Simulation summary

[r2SCAN] TiMoNi14 (space group P4/mmm): net magnetic moment μ = 0.31 μ_B/atom
[r2SCAN] CrPd6Sn (space group No. 123): net magnetic moment μ = 0.00 μ_B/atom
[r2SCAN] Na2YPuS4 (space group No. 10): net magnetic moment μ = 0.62 μ_B/atom
[r2SCAN+U] Ta3VO8 (space group No. 8): net magnetic moment μ = 0.00 μ_B/atom
[r2SCAN] Ti5Fe4Pd (space group No. 123): net magnetic moment μ = 0.00 μ_B/atom
[r2SCAN] Tl2PtF5 (space group Immm): net magnetic moment μ = 0.00 μ_B/atom
[r2SCAN] BaSrGdSbO6 (space group No. 2): net magnetic moment μ = 0.00 μ_B/atom
[r2SCAN] HfMn5 (space group No. 216): net magnetic moment μ = 0.00 μ_B/atom
[r2SCAN+rVV10] Pd3VSe4 (space group No. 215): net magnetic moment μ = 0.14 μ_B/atom
[r2SCAN+rVV10] C12H8CuN2O4 (space group No. 15): net magnetic moment μ = 0.00 μ_B/atom
[r2SCAN] Ra3CoN3 (space group No. 176): net magnetic moment μ = 0.00 μ_B/atom
[r2SCAN+rVV10] NaPbNpCl6 (space group No. 163): net magnetic moment μ = 0.00 μ_B/atom
[r2SCAN] TiCuSn4 (space group P4/mcc): net magnetic moment μ = 0.19 μ_B/atom
[r2SCAN+U] Co6OF11 (space group No. 38): net magnetic moment μ = 0.06 μ_B/atom
[r2SCAN] CoB (space group No. 63): net magnetic moment μ = 0.00 μ_B/atom
[r2SCAN+rVV10] C18H22NiO14 (space group No. 2): net magnetic moment μ = 0.00 μ_B/atom